Simulation summary

Crystal & Space group & System & Theory & Remark & Result \\
\hline
vapor-phase elimination of atomic F from OsF$_{3}$ to give OsF$_{2}$ & - & - & CCSD(T)//ωB97X-D3(BJ) & not checked against measurements & bond strength (BDE, 0 K) 3.70 eV \\
cubic CoSi$_{2}$ (cobalt silicide) & Fm$\bar{3}$m, #225 & free-standing (111) slab, 2.45 nm thick,, 24 atomic planes, Si termination top and bottom, bulk-truncated d$_{12}$(Si–Co) = 0.77 Å, 300 K, I ∥ [1$\bar{2}$1] & r2SCAN & not checked against measurements & Sharvin conductance per unit width with E$_{F}$ shifted by -0.2 eV 25.9 G₀/nm; Sharvin conductance per unit width with E$_{F}$ shifted by -0.1 eV 24.3 G₀/nm; Sharvin conductance per unit width with E$_{F}$ shifted by +0.1 eV 23.3 G₀/nm; Sharvin conductance per unit width with E$_{F}$ shifted by +0.2 eV 21.2 G₀/nm \\
hafnon (HfSiO$_{4}$) & - & silicon-site vacancy, ground-state structure at each charge state q & HSE06 & a doubtful state; the supercell may bias an open shell's anisotropy; not checked against measurements & defect level E(-1/-4) − E$_{v}$, hydrostatic strain with ΔV/V₀ = -1.5% 3.109 eV; defect level E(-1/-4) − E$_{v}$, hydrostatic strain with ΔV/V₀ = +1.5% 3.066 eV; thermodynamic transition level ε(-1/-4) relative to the valence band maximum under -2% biaxial strain in the (001) plane 3.022 eV; thermodynamic transition level ε(-1/-4) relative to the valence band maximum under +2% biaxial strain in the (001) plane 3.135 eV; Fermi level above E$_{V}$ at which the stable charge state changes between -1 and -4, for the lowest-energy defect orientation at -1% strain under uniaxial stress along [100] 3.073 eV; Fermi level above E$_{V}$ at which the stable charge state changes between -1 and -4, for the lowest-energy defect orientation at +1% strain under uniaxial stress along [100] 3.100 eV \\
amorphous In-Ga oxide (In:Ga = 1:2) & - & O atom (neighbours Ga at 1.84 Å (which has 5 O), Ga at 1.90 Å (4 O), In at 2.23 Å (3 O); 3.61 Å from the defect) at an O vacancy holding one H (charge 0; as H on metal; the missing O was bonded to 1 In and 3 Ga; nearest metals Ga at 2.1 Å, In at 2.1 Å, Ga at 2.3 Å, Ga at 2.4 Å and Ga at 3.3 Å) & HSE06 on r2SCAN geometries & a learned potential made the glass; this form is never the stable one in HSE06 & s-projected atomic spin population (PAW sphere) 0.008 electrons; n$_{p}$↑ − n$_{p}$↓ within the atomic PAW sphere 0.041 electrons \\
Σ19 (116)[1-10] symmetric tilt grain boundary in diamond-cubic Si & - & - & HSE06 & from thin grains and few k-points, so it can be tenths of an eV off; a lower structure may exist; may depend on the cell's size & calculated E$_{gap}$ 1.23 eV; highest filled level measured from the bulk valence band maximum -0.09 eV; lowest empty level relative to the bottom of the bulk conduction band 0.00 eV \\
cleavage of the Si–O bond by aqueous HF$_{2}$⁻ in the Si(OSiH$_{3}$)$_{3}$-OSiH$_{3}$ cluster model of SiO$_{2}$ & - & 3 additional explicit water molecules, 1 M etchant, associative mechanism & ωB97M-V/SMD//B3LYP-D4 & this method missed its lab check & ΔE‡_elec(gas) contribution to ΔG‡ (25 °C) -70.8 kJ/mol; implicit-solvent correction to the activation free energy at 25 °C 45.1 kJ/mol; ZPE correction to the activation free energy at 25 °C 14.6 kJ/mol; finite-temperature enthalpy correction to the Gibbs free energy barrier (without ZPVE) at 25 °C -2.4 kJ/mol; entropic component of the activation free energy (−TΔS, 25 °C) 67.6 kJ/mol \\
EtOH adsorbed on hydroxylated β-Ga2O3(010), with 5.8 terminal OH and 5.8 bridging OH per nm² & - & 0.73 intact molecules per nm² & r2SCAN+rVV10 & - & surface distortion energy 0.35 eV; ΔE$_{def}$ of the adsorbate 0.05 eV; interaction energy between the deformed adsorbate and the deformed surface -1.52 eV; E$_{ads}$,nl (nonlocal dispersion part of the adsorption energy) -0.31 eV \\
clean TiN (100) facet & - & reaction Ru(EtCp)2 → C14H17Ru* + H* (by C-H scission, on the surface's metal atoms; Ru(EtCp)2 = bis(ethylcyclopentadienyl)ruthenium) at a full inhibitor layer of 1,3-dimethylimidazol-2-ylidene (bound by IMe → C5H7N2* + ½ H2; 3.4 per nm²), at a gas pressure of 10 Pa, in a 1.78 nm² simulation cell & transition-state theory on r2SCAN+rVV10 & not checked against measurements; with estimated vibrations & log10 of the probability of reaction per gas-surface collision at 250 °C -16.1 \\
ZnO (zinc oxide) & - & zinc-site vacancy, ground-state structure at each charge state q & HSE06 & not checked against measurements & (−1/0) level relative to the valence band maximum 0.78 eV; rate of change with pressure of E$_{T}$ − E$_{V}$ for the (0/-1) level -12 meV/GPa; shift per unit pressure of the (0/-1) trap depth measured from the conduction band edge, E$_{C}$ − E$_{T}$ 28 meV/GPa \\
amorphous indium zinc oxide with an atomic In:Zn ratio of 1:1 & - & metal with a share of the trapped electrons at an O vacancy (charge 0) & LAK on r2SCAN geometries & such values missed their lab check, which had only other elements; a learned potential made the glass; some sites may ionize in a larger cell; some sites aren't minima in HSE06; some sites include a lasting rearrangement of the glass & mean abs(C_Q) of ¹¹⁵In over 15 sites where the atom is In 240 MHz; ¹¹⁵In C_Q magnitude (min. of 15 In sites) 113 MHz; unsigned quadrupolar coupling C_Q of the ¹¹⁵In nucleus, greatest value among 15 sites where the species is In 337 MHz; ¹¹⁵In NQCC (C_Q) magnitude scatter (1σ, N = 15 In sites) 58 MHz; average absolute ¹¹⁵In quadrupole coupling constant C_Q for the 5 sites where In is bonded to 3 O 292 MHz; average absolute ¹¹⁵In quadrupole coupling constant C_Q for the 6 sites where In is bonded to 4 O 233 MHz \\
Al & - & substitutional yttrium & RPBE & the same calculation in PBEsol missed its lab check & relaxation volume 18.1 Å^3; biaxial strain coefficient of the formation energy, (111) plane, tensile strain positive -92 meV/%; strain coefficient of the formation energy for uniaxial stress along [100], tension positive -25 meV/% \\
(100) surface of copper carrying 1.0 I per nm² on the terrace & - & etch step *CuI + *I → CuI2(g) (the Cu is an adatom, and takes I from the terrace), in-plane supercell area: 1.01 nm2 & transition-state theory on rev-vdW-DF2//r2SCAN+rVV10 & not checked against measurements; a higher saddle may lie on the way; the products lie above the transition state & log10 of the rate constant for crossing the barrier (in s⁻¹) at 25 °C 9.7; log10 of the rate constant for crossing the barrier (in s⁻¹) at 250 °C 10.7; log10 of the rate constant for crossing the barrier (in s⁻¹) at 600 °C 11.3 \\
clean (010)-oriented α-MoO$_{3}$ slab & - & ligand transfer O* + SO2Cl2 → O-SO2Cl* + Cl*, which hands Cl to a top Mo atom (originally bonded to 6 O), in-plane supercell area: 1.29 nm2 & HSE06-D3(BJ)//r2SCAN+rVV10 & not checked against measurements; the slab may be too thin & adsorption energy of the unreacted molecule (negative = exothermic) -0.41 eV; E(product) − E(separated reactants) 0.39 eV \\
monoclinic (P21/c) Hf0.5Zr0.5O2 with Y on 3.12% of the cation sites and Ta on 3.12% of the cation sites & - & stress-free, one quasi-random Hf15Zr15YTaO64 cell & HSE06 on r2SCAN+rVV10 geometries & not checked against measurements & calculated energy band gap (counting any defect levels) 5.2 eV \\
non-crystalline In–Ga–Zn oxide with [In]:[Ga]:[Zn] = 4:1:1 & - & O atom (bonded to 4 In; 2.83 Å from the defect) at an O vacancy holding one H (charge +1; as H on metal; the missing O was bonded to 4 In; nearest metals In at 2.0 Å, In at 2.1 Å, In at 2.2 Å, In at 2.8 Å and In at 3.7 Å) & r2SCAN & such values missed their lab check; a learned potential made the glass & ¹⁷O C_Q 1.43 MHz; asymmetry parameter η of the electric field gradient tensor 0.65 \\
gaseous B(NCO)3 & - & name: tris(isocyanato)borane & ωB97M-V//ωB97X-D3(BJ) & - & B 2p contribution to the orbital occupied by the extra electron at the optimized anion geometry 47 %; C 2p contribution to the orbital occupied by the extra electron at the optimized anion geometry 21 %; O 2p contribution to the orbital occupied by the extra electron at the optimized anion geometry 13 %; B 2s contribution to the orbital occupied by the extra electron at the optimized anion geometry 8 %; fraction of the relaxed anion's excess-electron orbital outside the occupied free-atom shells 8 %; r$_{rms}$ (added-electron orbital, anion at its optimized geometry) 2.3 Å \\